[optB88-vdW] SnSSe (R3m): enthalpy of formation = -0.14 eV/atom
[SevenNet-l3i5 (machine-learned potential)] AgNiCu2 (P4mm): enthalpy of formation = 0.13 eV/atom
[r²SCAN] TiVO4 (Cmmm) (remark: doubtful: it includes the strain energy of another functional's geometry): enthalpy of formation = -2.95 eV/atom
[GGA-PBEsol] TaBGe2 (P3m1): enthalpy of formation = 0.28 eV/atom
[r2SCAN+rVV10] In5Ga3Te3Se5 (Cm) (remark: doubtful: it includes the strain energy of another functional's geometry): enthalpy of formation = -0.53 eV/atom
[SevenNet-l3i5 (machine-learned potential)] Mg5ZnSe6 (R3): enthalpy of formation = -1.15 eV/atom
[r²SCAN] PtIrGeSi (Pm) (remark: doubtful: it includes the strain energy of another functional's geometry): enthalpy of formation = -0.61 eV/atom
[GGA-PBE] Sn2GeSiO8 (Pmmm): enthalpy of formation = -1.71 eV/atom
[GGA-PBE] Sn4TeS3Se4 (P3m1) (remark: doubtful: it includes the strain energy of another functional's geometry): enthalpy of formation = -0.29 eV/atom
[SevenNet-0 (machine-learned potential)] Co3Al (P-3m1): enthalpy of formation = -0.10 eV/atom
[PET-OMat-S (machine-learned potential)] Rb2Cu2Cl3Br3 (Cm): enthalpy of formation = -1.13 eV/atom
[revTPSS] GaS (F-43m) (remark: doubtful: it includes the strain energy of another functional's geometry): enthalpy of formation = -0.11 eV/atom; vs measured: GaS (P63/mmc): formation enthalpy = -209.3 kJ/mol (298 K)
[GGA-PBE] GaP (Pa-3): enthalpy of formation = -0.25 eV/atom; vs measured: GaP (sphalerite, F-43m): formation enthalpy = -24.4 kcal/mol, or -0.529 eV/atom (298 K, dissociation pressure)
[LAK] Fe2Ga (Cmmm) (remark: doubtful: it includes the strain energy of another functional's geometry): enthalpy of formation = 0.21 eV/atom
[LAK] AgNaCl2 (R-3m) (remark: doubtful: it includes the strain energy of another functional's geometry): enthalpy of formation = -1.49 eV/atom
[PET-OMAD-S (machine-learned potential)] PbCdS2 (R-3m): enthalpy of formation = -0.54 eV/atom
[GGA-PBE] Mn2AuIn (P4/mmm) (remark: doubtful: it includes the strain energy of another functional's geometry): enthalpy of formation = 0.06 eV/atom
[PET-OMat-S (machine-learned potential)] PbZnSSe (P4/mmm): enthalpy of formation = -0.35 eV/atom
[SevenNet-l3i5 (machine-learned potential)] RbScRu2O6 (I-42m): enthalpy of formation = -1.47 eV/atom
[rSCAN] LiZnSb (P4/nmm) (remark: doubtful: it includes the strain energy of another functional's geometry): enthalpy of formation = -0.39 eV/atom
[GGA-PBE] Mg10GaAs (Amm2) (remark: doubtful: it includes the strain energy of another functional's geometry): enthalpy of formation = -0.06 eV/atom
[LDA] Hg2Zn3S3Se2 (R3m): enthalpy of formation = -0.56 eV/atom
[r²SCAN] Ag9In2Sn (P-3m1): enthalpy of formation = -0.01 eV/atom
[GGA-PBEsol] LiGaSe2 (Pna2_1): enthalpy of formation = -0.88 eV/atom
[r²SCAN] HfTiSe2Te2 (P3m1) (remark: doubtful: it includes the strain energy of another functional's geometry): enthalpy of formation = -1.15 eV/atom
[PET-OMat-S (machine-learned potential)] SiTa (I-4m2): enthalpy of formation = 0.14 eV/atom
[GGA-PBE] Tb3VCd5 (R-3): enthalpy of formation = -0.14 eV/atom
[RPBE] Y6InAlN8 (C2/m) (remark: doubtful: it includes the strain energy of another functional's geometry): enthalpy of formation = -1.34 eV/atom
[PBE+U] pyrochlore Dy2Mn2O7: enthalpy of formation = -2.90 eV/atom
[GGA-PBE] NiSi (Fm-3m) (remark: doubtful: it includes the strain energy of another functional's geometry): enthalpy of formation = 0.04 eV/atom; vs measured: NiSi (Pnma): formation enthalpy = -20.5 kcal/mol (298 K)
[r²SCAN] MoIr (Pm-3m): enthalpy of formation = 0.35 eV/atom
[LDA] Ca3Ag3AsP2 (P-62m), P-62m order with 44% unlike pairs (remark: doubtful: it includes the strain energy of another functional's geometry): enthalpy of formation = -0.84 eV/atom